Compound & Space group & Functional & CIE L* & CIELAB a* & b* (CIELAB color) & C*_ab \\
\hline
tetragonal La₃GeN & P4/mbm & r²SCAN+rVV10 & 72 & -2 & 0.00 & 2 \\
trigonal ordered MgIn₁.₇₅Al₀.₂₅ & P3̄m1 & r²SCAN & 94 & 0.00 & -1 & 1 \\
monoclinic GaIr₂La₂ & C2/c & r²SCAN & 75 & 2 & 0.00 & 2 \\
cubic GaIrCoTi & F4̄3m & r²SCAN & 74 & -2 & -6 & 6 \\